Calculated properties

We ran MS0 on TiZn3 (0001) [No. 194] (film 4.3 angstroms in thickness) and found that its DOS within ~0.2 eV of E_F is 0.736 states/eV per atom.